DFT results

formula; symmetry; system; method; remark; result
e + CHF2CF2CHF2 → F + CHF2CF2CHF+ + 2e (dissociative ionization, gas phase); -; parent molecule: 1,1,2,2,3,3-hexafluoropropane; r²SCAN-D4//ωB97X-D3(BJ); -; 0 K thermochemical limit for the reaction 14.05 eV
(111) surface of iridium with 25% of its fcc hollows occupied by oxygen in a 2×2 superstructure; -; "C atom (bonded to H and 2 C; one of 3 alike) of intact adsorbed pyridine, adsorption density 0.98 nm⁻²"; RPBE ΔSCF on r²SCAN+rVV10 geometries; "its lab check passed, but had no case like this; at best metastable, as a reacted form is lower"; C 1s binding energy (referenced to the Fermi level, calibrated to one measured line) 284.63 eV
clean (0001) surface of ruthenium; -; "tetrakis(ethylmethylamido)hafnium adsorbed on a full inhibitor layer of pyridine (bound by pyridine → pyridine*; 2.5 per nm²), less one molecule per cell,, 1.57 nm² of surface per supercell"; rev-vdW-DF2//r²SCAN+rVV10; not checked against measurements; adsorption energy for molecular (undissociated) adsorption, negative if favorable -1.10 eV
Co; Fm-3m; cleavage on the (111) plane, cut between atomic planes 2.00 Å apart; GGA-PBEsol; -; "largest magnetic moment on any atom after rigid separation by 1.05 Å 1.78 Bohr magnetons; largest magnetic moment on any atom after rigid separation by 1.4 Å 1.78 Bohr magnetons; largest magnetic moment on any atom after rigid separation by 1.9 Å 1.77 Bohr magnetons; largest magnetic moment on any atom after rigid separation by 2.6 Å 1.77 Bohr magnetons; largest magnetic moment on any atom after rigid separation by 3.6 Å 1.76 Bohr magnetons; largest local moment μ_max in the unrelaxed, widely separated halves 1.76 Bohr magnetons"
diamond (C); -; Pd at an interstitial site; r²SCAN; "the spin is unsure; a lower state may be missing"; "number of unpaired electrons in the 0 charge state 0.0; number of unpaired electrons in the -1 charge state 1; local magnetic moment on the Pd atom in charge state -1, within its PAW sphere 0.23 Bohr magnetons"
O_i in a-InGaZnO4 (quench rate 270 K/ps); -; at a site where it rests at charge 0 as a peroxide ion, with O bonded to Ga at 2.05 Å, and O bonded to Zn at 1.98 Å, In at 2.28 Å, In at 2.29 Å; HSE06 (relaxed in HSE06); "a learned potential made the glass; not checked against measurements, and a related check on crystals missed; the RPA puts such levels lower in energy; one site in one model; includes a lasting rearrangement of the glass"; E_CBM - E(0/2-) 1.23 eV
the gas-phase dissociative ionization e⁻ + AlHFCl → AlHF + Cl⁺ + 2 e⁻; -; -; B2GP-PLYP-D3(BJ)//ωB97X-D3(BJ); not checked against measurements; 0 K thermochemical limit for the reaction 17.92 eV
asymmetric 54.0° grain boundary (-2 -11 8)/(-4 -1 2) (Σ63) in CsCl-type RuAl; -; -; PBEsol + Landauer transport; "the same calculation in r2SCAN missed its lab check on pure metals' clean boundaries; a lower structure may exist; a form of nearly equal energy has another resistance"; "specific resistance 1.51 fΩ m²; average probability that an electron coming from the (-2 -11 8) grain is reflected 67.4 %; average probability that an electron coming from the (-4 -1 2) grain is reflected 67.0 %; ballistic Landauer conductance per unit area 0.4455 ×10¹⁵ S/m²"
wet-etch step in which aqueous HF2⁻ breaks the Y-O bond of the Y2O3 cluster model Y(OH)F(H2O)-OY(OH)2(H2O); -; 3 additional explicit waters, etchant concentration 1 mol/L, via initial coordination of the entering group to the metal; r²SCAN-D4/SMD//B3LYP-D4; "this method missed its lab check; the change with temperature is unreliable; rough, as its top isn't a saddle; the metal has fewer neighbors than in many solids, so may react far more easily than its film; the metal may hold too few waters; ωB97M-V's barriers on metals are below measured ones; forms with a further bridge, which can be much lower, were left out"; decadic logarithm of the Eyring–Polanyi rate per bond in s⁻¹ at 80 °C with etchant at 1 mol dm⁻³ 7.4
α-Ga2O3; R-3c, no. 167; Mo-on-Ga substitution, charge state +3, free-carrier scattering neglected, defect concentration 1 × 10²⁰ cm⁻³, T = 300 K, RTA; PBEsol (partly with r²SCAN force constants) + T-matrix and Boltzmann transport; "the same calculation in r2SCAN missed its lab check on dopants that give free carriers; the defect's scattering is probably a little low; the change in the bonds probably reaches beyond the atoms calculated"; "phonon frequency at 50% cumulative lattice thermal conductivity 2.3 THz; phonon mean free path at 50% cumulative thermal conductivity 63 nm"
amorphous In-Ga mixed oxide with a molar In-to-Ga ratio of 1:1; -; O atom (bonded to 2 In and 2 Ga at 1.83 to 2.17 Å), quenched, defect-free, sample ID 2; r²SCAN; "such values missed their lab check; a learned potential made the glass"; "¹⁷O quadrupolar coupling constant C_Q 2.30 MHz; quadrupole asymmetry parameter η 0.89"
wurtzite AlN with C on 2.08% of the anion sites and O on 2.08% of the anion sites; -; stress-free, Al48CN46O cell; r²SCAN+rVV10; -; "effective coordination of O atoms 3.0; mean bond length around O 1.856 angstrom"
the gas-phase ion-pair formation e⁻ + TaO(OH)3 → Ta(OH)3⁺ + O⁻ + e⁻; -; -; PBE0-D3(BJ)//ωB97X-D3(BJ); not checked against measurements; 0 K thermochemical limit for the reaction 12.82 eV
loss of Br⁻ from CFBrI on gas-phase electron attachment to leave neutral CFI; -; -; CCSD(T)//ωB97X-D3(BJ); not checked against measurements; 0 K thermochemical limit for the reaction -1.30 eV
the reactant complex of the gas-phase reaction HfI4 + HOSiH2OSiH2OH → Hf(OSiH2OSiH2OH)I3 + HI; -; "singlet; second reactant: a molecular model of a pair of neighbouring silanols; surface modeled: silica"; ωB97X-D3(BJ); -; "separation of the hydrogen and iodine atoms between which the reaction forms a bond 2.72 angstrom; Mayer bond order of the H–I bond formed in the reaction 0.04"
amorphous SiOₓ with x = 1.75 (modelled as Si40O70); -; one H2O molecule, at one cell's lowest site, centred 2.82 Å from the nearest atom of the undisturbed glass, closest contact H to O 2.11 Å, at rest; r²SCAN+rVV10; the glass is a bond-switching model; "highest harmonic frequency of the guest (host atoms fixed) 3810 cm-1; 2nd largest harmonic wavenumber of the guest species with the host immobilized 3690 cm-1; 3rd highest harmonic eigenfrequency of the guest with the glass immobilised 1620 cm-1; 4th highest harmonic normal-mode frequency of the gas species with the glass network fixed 450 cm-1; 5th highest harmonic normal-mode frequency of the gas species with the glass network fixed 380 cm-1; 6th highest harmonic normal-mode frequency of the gas species with the glass network fixed 330 cm-1"
rock-salt LaSe; -; r²SCAN geometry; r²SCAN; without dispersion, so weakly bound layers or chains may lie too far apart; v_F (Fermi-surface average) 7.47 ×10⁵ m/s
polar orthorhombic (Pca21) ZrO2 with Ba on 3.12% of the cation sites and compensating vacancies on 1.56% of the O sites; -; (001)-oriented film at -1% epitaxial strain, biaxial, one Zr31BaO63 special quasirandom structure, uniform switching in which polar layers become spacers and vice versa; GGA-PBEsol; "the same calculation in r2SCAN+rVV10 missed its lab check; real films switch at far lower fields"; "E_c,int from the path's maximum slope, forward direction 9.8 MV/cm; theoretical intrinsic coercivity from the steepest slope of the polarization-reversal path, backward 7.5 MV/cm"
gas-phase dissociative electron attachment e⁻ + GaMe2(CH2tBu) → GaMe(CH2tBu) + CH3⁻; -; -; PBE0-D3(BJ)//ωB97X-D3(BJ); not checked against measurements; 0 K thermochemical limit for the reaction 3.16 eV
Ba in place of Hf at the 180° domain wall on (010) in polar orthorhombic (Pca21) Hf0.5Zr0.5O2; -; with the tetragonal pattern reversed and the polar layers in register, which is locally Pbca, cations ordered in planes that alternate along c, charge -2, defect at (0, 0, 0) of the non-polar parent's cell, one defect per 53 Å² of wall, wall moving with oxygen crossing the cation plane; r²SCAN on r²SCAN+rVV10 geometries; "not checked against measurements; uncorrected for its images' field, which can attract the wall"; "domain-wall step barrier through the defect, easier direction 0.675 eV; domain-wall step barrier through the defect, harder direction 0.809 eV; overall DW propagation barrier across the defect site (easier direction) 0.945 eV; overall activation energy for the domain wall to cross the defect, harder direction 1.080 eV"
gas-phase dissociative ionization e⁻ + Ni(NMe2)2 → Ni(NMe2) + NMe2⁺ + 2 e⁻; -; -; PBE0-D3(BJ)//ωB97X-D3(BJ); "not checked against measurements; a ground state's spin is unsure; the ion is taken intact, though it has a lower isomer"; 0 K thermochemical limit for the reaction 11.57 eV
gaseous WH2F⁻; -; quintet, anion of: fluorodihydridotungsten; ωB97M-V//ωB97X-D3(BJ); the singlet is spin-contaminated, so the true gap may differ much; ΔE_elec(singlet − quintet) 0.55 eV
O2 adsorbed on amorphous SiO2 with 4.1 Si-CH3 per nm²; -; coverage 0.69 per nm², reacted: CH3O2 (with CH3 from the surface, on Si); RPBE-D3//r²SCAN+rVV10; "not checked against measurements; one small patch, and a learned potential made the glass; other products may be lower"; reactive adsorption energy from the gas (negative if exothermic) -1.33 eV
beta-Si3N4; -; Ge-on-Si substitution, charge 0, atom: N with 2 Si at 1.72 Å and 1 Ge at 1.82 Å, 1.8 Å from the defect; PBEsol ΔSCF on r²SCAN geometries; such values missed their lab check; "N 1s binding energy shift with respect to the corresponding site in the pristine bulk -0.01 eV; N 1s XPS chemical shift vs. the mean of all nitrogen sites in the defect-free crystal 0.09 eV"
amorphous In-Ga-Zn-O (In:Ga:Zn = 2:2:1); -; "H atom (of a hydroxyl; nearest O at 0.997 and 1.73 Å; its O has Ga at 1.87 Å (which has 4 O), Ga at 2.05 Å (5 O)) at interstitial H (charge +1; as a hydroxyl; nearest metals Ga at 2.2 Å, Ga at 2.5 Å, Ga at 2.7 Å, In at 2.8 Å and Ga at 3.3 Å)"; LAK on r²SCAN geometries; "such values missed their lab check, which had only other elements; a learned potential made the glass"; "quadrupolar coupling C_Q(²H) 0.203 MHz; quadrupole asymmetry parameter η 0.08"
zinc-blende SiGe; F-43m; interstitial H, an ordered alloy, net spin 0 μB at charge +1 and 1 μB at charge 0, in a metastable form at charge 0; HISS; "one charge is never the lowest (negative U); such values missed their lab check"; "vertical photoluminescence energy for electron capture at charge +1 0.22 eV; Franck-Condon photoionization energy for electron release from charge 0 0.42 eV; E_em for hole capture at q = 0 (vertical, if radiative) 0.94 eV; optical ionization energy (vertical) for hole detrapping from charge +1 1.14 eV"
gas-phase reaction Ge(NEtMe)2 → Ge(NHMe)(NEtMe) + C2H4; -; -; transition-state theory on ωB97M(2)//PBE0-D3(BJ); not checked against measurements; "log10 of the high-pressure-limit rate constant in s⁻¹ at 200 °C -18.2; log10 of the high-pressure-limit rate constant in s⁻¹ at 300 °C -12.6; log10 of the high-pressure-limit rate constant in s⁻¹ at 400 °C -8.7"
amorphous In-Ga-Zn-O (In:Ga:Zn = 2:1:2); -; nearest metal to an H on metal at interstitial H (charge -1); HSE06 ΔSCF on r²SCAN geometries; "not checked against measurements; a learned potential made the glass; without the cell's charged background, about 0.2 eV higher per unit of positive charge; some sites aren't minima in HSE06; some sites include a lasting rearrangement of the glass; most sites probably have a lower form"; "In 3d ⟨ΔE_b⟩ over 4 In sites (zero at the mean In binding energy of the film without defects) -0.16 eV; minimum In 3d core-level binding-energy shift over 4 In sites (relative to the In mean in the defect-free film) -0.48 eV; highest indium 3d binding-energy shift among the 4 sites occupied by indium, with that element's mean in the defect-free film taken as zero 0.16 eV"
peracetic acid oxidation of the Si–H bond of the Si model cluster Si(SiH3)2F–H in aqueous solution; -; multistep oxidation in 1 M etchant with 3 extra explicit solvent waters; PBE0-D3(BJ)/SMD//B3LYP-D4; "this method missed its lab check; the change with temperature is unreliable"; decadic logarithm of the Eyring–Polanyi rate per bond in s⁻¹ at 80 °C with etchant at 1 mol dm⁻³ 0.8
a C dangling bond (backed by three Si) near the interface of SiO2 on the polar faces of 4H-SiC; -; 0.8 Å into the 4H-SiC from interface 2, the C face, (000-1), of 4H-SiC against SiO2, total charge 0, reaction: C• + H2 → C-H + H; r²SCAN+rVV10; "one path at one site in one model; the H2 is bound to the site; the released atom ends up bonded, not free; the start is hardly a minimum; the same calculation in HSE06 missed its lab check"; "forward reaction barrier 0.00 eV; ΔE_rxn -0.90 eV"
purple plague (AuAl2); Fm-3m; -; RPBE; not checked against measurements; square of the Drude plasma energy, (ħω_p)² 56.9 eV²
h-BN; P63/mmc; interstitial C, in the growth that favours it most, with chemical potentials relative to the elements of 0 eV for C; r²SCAN+rVV10 with HSE06 band edges; "a lower state may be missing; an unsure finite-size correction; not checked against measurements"; formation energy in the +2 charge state with the Fermi level at the valence band maximum 3.96 eV